First-principles data

Formula & Space group & System & Functional & Remark & Result \\
\hline
Nb4Mo2C5 & C2/m & spin-orbit: if heavy & linear response in r²SCAN & - & electron-phonon coupling strength 0.90 \\
BaPbHf2(BO3)4 & R32 & - & DFT-HSE06 & - & computed smallest direct band-gap energy Eg,dir 5.85 eV; computed band gap with SOC 5.13 eV \\
Ca2Ta2O6F & Fd-3m & - & r²SCAN+rVV10 & - & total magnetic moment per atom 0.09 μB/atom \\
LuZn2Hf2F15 & R3c & - & PBE0 & - & total magnetic moment per atom 0.00 μB/atom \\
ZrPt3 & P63/mmc & - & r²SCAN+rVV10 & - & ΔHf -1.10 eV atom⁻¹ \\
Ti4RuOs3 & P4/mmm & - & the Boltzmann equation for a metal (on r²SCAN's electron-phonon coupling, with PBEsol's spin-orbit correction) & - & conduction-electron mean free path at room temperature calculated with r2SCAN plus any correction for spin-orbit interaction 44.3 nm; phonon-limited electrical resistivity at room temperature (r2SCAN, including any spin-orbit correction) 7.14 uOhm cm; r2SCAN resistivity of a square wire of width 8 nm at room temperature, including any spin-orbit correction 37.6 uOhm cm; τ_Drude(300 K) 61.8 fs; maximum-to-minimum directional resistivity ratio from r2SCAN with any spin-orbit coupling correction 1.01; ρph(300 K) along the best-conducting direction (r2SCAN, SOC-corrected where applicable) 7.09 uOhm cm \\
Y2RhAg & Fm-3m & - & DFT-PBEsol & - & bulk modulus B 98 GPa \\
MgCd5As4 & Ibca & - & r²SCAN+rVV10 & - & shear modulus G 22 GPa; modulus of elasticity 58 GPa \\
Rb2Ba4Sn7Sb2O24 & P-1 & - & DFT-r2SCAN & - & shear modulus G 31.6 GPa; modulus of elasticity 84.3 GPa \\
Na7CN2 & R-3m & - & DFT-r2SCAN & - & spin polarization of the current (negative for minority spin) 0.00 %; minimum plasma frequency over all directions 0.08 eV; plasma frequency maximized over polarization directions 5.00 eV; ρ0λ 26.1 10⁻¹⁶ Ω m²; product of bulk resistivity and mean free path along the most favourable axis 17.4 10⁻¹⁶ Ω m²; rms electron velocity at the Fermi level 8.57 10⁵ m/s \\
Rb2ZnGaAs2Br & I-4m2 & - & DFT-HSE06 & - & computed band gap 0.28 eV \\
MgMnV(BO3)2 & Pnn2 & - & DFT-HSE06 & - & computed smallest direct band-gap energy Eg,dir 3.49 eV \\
Ni3GaTe2 & R3m & - & r²SCAN+rVV10 & - & V/N 18.4 Å3/atom \\
CoGa4 & R-3m & - & DFT-r2SCAN & - & electrical resistivity due to phonon scattering at room temperature along the least resistive direction 8.19 uOhm cm \\
GeSiB39As39 & Pmm2 & (010) surface & DFT-r2SCAN & may be polar & specific surface energy 1.55 J/m^2 \\
Th3Ni4Ge4 & Immm & - & DFT-r2SCAN & - & theoretical density 9.94 g/cm^3; E_hull (compound itself excluded from the hull) -9 meV/atom; atomization energy per atom 5.50 eV atom⁻¹; D(EF) 0.63 per eV per atom \\
MgCu2Sn & P63/mmc & (20-21) surface & DFT-r2SCAN & - & work function φ 3.91 eV \\
delafossite CuAlO2 & R-3m & - & r²SCANh & - & computed band gap 3.17 eV \\
beryllium dihydride & Cmce & - & HSE06+D3 & - & maximum phonon frequency ω_max at Γ (HSE06, no NAC) 1466 1/cm; fraction of the total IR intensity in the strongest line (HSE06) 48 %; HSE06 integrated intensity of the strongest infrared band 2845 km/mol per formula unit; ΣI_IR/V (all modes, HSE06) 334.30 km/mol per Å³; wavenumber of the most intense infrared band calculated with HSE06 781 1/cm \\
Cd6InSb4I3 & Fm-3m & - & r²SCAN+rVV10 & - & total magnetic moment per atom 0.00 μB/atom \\
MgP2N4 & I-42d & - & DFT-HSE06 & - & computed band gap 4.56 eV \\
BaMgBe4 & P6/mmm & (10-11) surface & DFT-PBEsol & - & work function φ 3.21 eV \\
SrCu2O3 & Cmmm & - & r²SCAN+U & without scattering by spins & r2SCAN+U phonon thermal conductivity in the a direction at room temperature from Boltzmann transport theory 12.70 W/m-K; r2SCAN+U phonon thermal conductivity in the b direction at room temperature from the Boltzmann transport equation 8.61 W/m-K; c-axis lattice thermal conductivity at room temperature from the Boltzmann transport equation with r2SCAN+U 4.62 W/m-K; lattice thermal conductivity along the most conductive direction at room temperature (BTE, r2SCAN+U) 12.70 W/m-K; directionally averaged isotopically pure lattice thermal conductivity κ_lat at room temperature from the Boltzmann transport equation with r²SCAN+U 8.71 W/m-K \\
osmium diantimonide & Pnnm & temperature: 300, bands: hse06, carriers: electrons, doping: 19 & perturbation theory (r²SCAN) & - & clamped-ion permittivity ε∞ used for AMSET transport calculations 18.4 \\